{"compound": "cesium sodium sulfide (CsNaS)", "space_group": "P4/nmm", "system": "(001) face", "method": "DFT-r2SCAN", "ionisation energy [eV]": 2.61}